Computed values

When HfNb2Mo3 in Cmmm (in the TiNb2Mo3 lattice) is calculated with DFT-r2SCAN, the lowest zone-center optical phonon frequency (negative if imaginary) is 118.4 cm^-1.
We ran r2SCAN0 on Be2Hg2STe3 in Pmm2 (-3% equibiaxial strain in (001)) and found that its computed band gap Eg is 1.77 eV.
When SrPt6B2 in P6/mmm is calculated with DFT-r2SCAN, the heat of formation is -0.62 eV atom⁻¹.
When Pd5Ag3 in Cmmm (-0.8% strain applied along the [010] axis) is calculated with WC, the DOS near EF (about ±0.2 eV) is 0.853 states/eV per atom.
When MgRh2NiC in P4/mmm is calculated with DFT (LDA), the cell volume per atom is 12.0 Å^3/atom.
When Y5GaN6 in P2/m is calculated with MACE-MPA-0 (machine-learned potential), the heat of formation is -1.37 eV atom⁻¹.
When Pd3Sn in R-3m is calculated with DFT (LDA), the computed band gap Eg is 0.00 eV.
We ran DFT-r2SCAN on LaYO3 in P-6m2 and found that its average ε∞ is 3.373, its n_avg (long-wavelength limit, mean over directions) is 1.836 and its optical anisotropy Δn (ne − no) is 0.223.
When YPd2In in P63/mmc (at 9 GPa) is calculated with DFT-HSE06, the cell volume per atom is 18.9 Å^3/atom.
When ZrTiPt2Si2 in P-4m2 is calculated with DFT-r2SCAN, the effective mass of electrons is 0.55 m0.
When Hg4At3Br5 in Cm is calculated with optB88-vdW, the computed band gap Eg is 1.32 eV.
We ran DFT-HSE06 on Zr2TeSe6 in C2/m and found that its computed band gap Eg is 1.12 eV.